Simulation summary

When sodium lithium manganese oxide (Na$_{13}$LiMn$_2$O$_9$) in P3 is calculated with PBE+U, the net magnetic moment μ is 0.40 μB per atom.